DFT results

[MN12-SX] Hf2Si (dihafnium silicide) (I4/mcm, No. 140): calculated energy gap = 0.00 eV
[GW (G₀W₀@PBEsol)] YIn5AlN7 (R3m, No. 160), biaxially strained by +2% in the (0001) plane: calculated energy gap = 0.97 eV
[HSE06 hybrid DFT] Ag2HgGeSOTe2 (P1, No. 1), biaxially strained by +1% in the (001) plane: calculated energy gap = 0.31 eV
[HSE06 hybrid DFT] GaAl4N2As3 (I-4m2, No. 119), using the InAl4N2As3 cell parameters: calculated energy gap = 0.00 eV